{"compound": "Al₂TiVO₆", "space_group": "R-3, rhombohedral", "method": "DFT-r2SCAN", "magnetic moment [μB/atom]": 0.00}
{"compound": "GdPtP", "space_group": "P-6m2, hexagonal", "method": "DFT-r2SCAN", "mass density [g/cc]": 10.92, "energy above the convex hull of competing phases [meV atom⁻¹]": -86, "cohesive energy (E_coh) [eV per atom]": 5.85, "DOS(EF) [per eV per atom]": 0.28}